the reaction C6H6* → cyclo[CCHCHCHCHCH]* + H* on Si-terminated hexagonal MoSi2(10-11) by harmonic transition-state theory on r2SCAN+rVV10//rev-vdW-DF2 (remark: the same calculation in rev-vdW-DF2 missed its lab check on barriers) → log10 of the forward rate constant in s⁻¹ (200 °C) 3.9, log10 of the forward rate constant in s⁻¹ (300 °C) 5.3, log10 of the forward rate constant in s⁻¹ (400 °C) 6.3, log10 of the backward rate constant in s⁻¹ (300 °C, per site at unit coverages) 1.5, log10 of the reaction probability per collision from the gas (300 °C) -5.6
Pt in place of one Mo atom 2.5 Å below the Mo(111) surface by RPBE on rescaled rev-vdW-DF2 geometries (remark: the same calculation in rev-vdW-DF2 missed its lab check on pure metals) → substitution energy (Pt taken from solid Pt, Mo returned to solid Mo) 0.52 eV, segregation energy (from the like site 5.2 Å deep, negative if this site is favored) 0.00 eV
unsupported (100) nanosheet comprising 6 cationic layers of m-ZrO2 (P21/c), peroxide-type oxygen adsorption on both sides, 1 O per side per 28 Å² cell by r2SCAN+rVV10 (remark: not checked against measurements) → surface energy (mean of both faces, relative to the crystal and free O2 at 0 K) 2.15 J/m2, energy relative to the bulk monoclinic (P21/c) phase and free O2 at 0 K 618.3 meV per cation, energy change from the bare film (per O added as a peroxide, taking up O2, negative if favorable) 0.337 eV, magnitude of the difference between its faces' vacuum levels 0.00 eV, change in ionisation energy from the bare film (from the bulk band edge, mean of both faces) 0.10 eV
reaction GeHBr2(g) → GeHBr(g) + Br(g) by B2GP-PLYP-D3(BJ)//ωB97X-D3(BJ) (remark: not checked against measurements) → bond dissociation energy at 0 K 2.04 eV
gaseous Ti(vinyl)(OMe)3, name: trimethoxo(vinyl)titanium by PBE0-D3(BJ)//ωB97X-D3(BJ) (remark: not checked against measurements) → vertical ionization energy 9.03 eV, adiabatic ionization energy 7.95 eV, adiabatic electron affinity 0.53 eV, anion vertical detachment energy 1.26 eV
elementary step SiCl2I2* + * → SiCl2I* + I* on tetragonal WSi2(112) with Si termination by RPBE//rev-vdW-DF2 (remark: an adsorbate has partly split) → activation barrier from the adsorbed reactant 0.03 eV
single Cu adatom on clean GaN(10-10), no chemical reaction with the support by PBEsol (remark: the same calculation in r2SCAN+rVV10 missed its lab check) → binding energy against the free atom (positive if bound) 2.39 eV
silanol-terminated SiO2 (α-cristobalite, (101) face) with 4.9 single ≡Si–OH sites per nm², surface O atom (bonded to H and Si, and to Hf of the adsorbate; level with the adsorbate-free surface's top heavy atom) beside the adsorbed product of the step O-Hf(NEtMe)3* + H2Se → O-Hf(NEtMe)2(SeH)* + HNEtMe (earlier: Hf(NEtMe)4 binds at O-H and loses NEtMe as HNEtMe), adsorption density 0.61 nm⁻² by HSE06 ΔSCF on r2SCAN+rVV10 geometries (remark: its lab check passed, but had no case like this; the product may have lower forms) → core-level O 1s binding energy (from the vacuum level of the adsorbate-free surface, calibrated to one measured line) 538.93 eV, core-level O 1s binding-energy shift (relative to the substrate's own line) 0.97 eV
gas-phase reaction e + GeH2(AsH3) → AsH3⁺ + GeH2 + 2e by ωB97M-V//ωB97X-D3(BJ) (remark: not checked against measurements) → thermochemical threshold energy at 0 K 10.31 eV
dangling bond on a Si atom back-bonded to three O atoms near the interface between nitrided SiO2 and Si(110), d = 6.1 Å into a-SiO2 from interface 1, E_F − E_V(Si) = 0, H2-molecule chemical potential by r²SCAN (remark: one site in one model; not checked against measurements) → formation energy from the H-passivated site (charge +1) 1.80 eV, formation energy from the H-passivated site (charge 0) 1.88 eV
an N dangling bond (backed by two Si) near the interface of Si3N4 on Si(001), 3.3 Å into the amorphous Si3N4 from interface 1, total charge 0, reaction: N• + H2 → N-H + H by r2SCAN + harmonic transition-state theory (remark: one path at one site in one model; an end point may not be fully relaxed; more than one step, with one saddle converged; only H's modes are counted; no tunnelling; not checked against measurements) → kinetic isotope effect on the reverse rate, hydrogen over deuterium (at 125 °C) 2.7, kinetic isotope effect on the reverse rate, hydrogen over deuterium (at 400 °C) 2.0
surface reaction BHF2_ads → BHF_ads + F_ads on single-crystal Ir(211) by harmonic transition-state theory on RPBE//rev-vdW-DF2 (remark: only an estimate, as no saddle converged; the reactant is unbound in this method, so this means little) → log10 of the forward rate constant in s⁻¹ (200 °C) 6.7, log10 of the forward rate constant in s⁻¹ (300 °C) 7.5, log10 of the forward rate constant in s⁻¹ (400 °C) 8.1